formula, system, theory, remark, result
amorphous Al2O3 surface with an OH density of 7.2 nm⁻², "reaction O-H* + Mo(NMe2)4 → O-Mo(NMe2)3* + HNMe2 (Mo(NMe2)4 = tetrakis(dimethylamido)molybdenum), 1.11 nm² cell, gas at 10 Pa", transition-state theory on ωB97M-V//r2SCAN+rVV10, "r2SCAN+rVV10 missed its lab check on sticking probabilities; a lower path may exist; a lower, reacted state exists; a structure isn't fully relaxed; one patch of a glass that a learned potential made; the slab has a lower form", "Arrhenius activation energy of the reaction from the adsorbed state at 250 °C 0.34 eV; log10 of the first-order rate constant for reaction of the adsorbed species, in s⁻¹, at 250 °C 9.4; log10 of the reverse rate constant in s⁻¹ at 250 °C 10.2; lg of the reactive collision probability at the surface at 250 °C 0.0"
CH3C(C)C(CH2)CH3* + O* → CH3C(C)C(CH)CH3* + OH* step on the (0001) surface of Ru, -, optB88-vdW//rev-vdW-DF2, the same calculation in rev-vdW-DF2 missed its lab check, activation barrier with respect to the separately adsorbed reactants 1.53 eV